DFT results

(001)-oriented polar orthorhombic Hf₀.₅Zr₀.₅O₂ (space group Pca2_1) between short-circuited (110)-oriented molybdenum electrodes, 8 cation planes thick, ordered alloy, bcc Mo strained to fit the film, abrupt single-domain model, polarization counted from cubic fluorite, with Ru in place of the metal of the electrode's first plane at its top interface, polarized toward the top interface, at the interface that the polarization points away from by r2SCAN+rVV10 (remark: not checked against measurements; an electrode reconstructed) -> N_contacts/A for Hf(film)–Mo(electrode) 12.6 per nm², shortest Hf(film)–Mo(electrode) distance 2.96 Å, mean separation of film Hf and electrode Mo atoms in contact across the interface 3.43 Å